First-principles data

Crystal; Symmetry; Functional; Result
Ba5Bi3O; I4/mcm, No. 140; r2SCAN+rVV10; "maximum spin moment within an atomic sphere 0.22 μ_B; energy difference E_non-AM − E_AM between the most stable non-altermagnetic and altermagnetic orders -12 meV per magnetic atom"
Hf6CoRh5; Cmmm, No. 65; DFT (r2SCAN); maximum spin moment within an atomic sphere 1.63 μ_B
FeCoSb6; C2/m, No. 12; DFT (r2SCAN); "maximum spin moment within an atomic sphere 1.53 μ_B; energy difference E_non-AM − E_AM between the most stable non-altermagnetic and altermagnetic orders -1.1 meV per magnetic atom"
Nb2Mn3Ni; P6_3/mmc, No. 194; DFT (r2SCAN); "maximum spin moment within an atomic sphere 2.99 μ_B; energy difference E_non-AM − E_AM between the most stable non-altermagnetic and altermagnetic orders -40 meV per magnetic atom"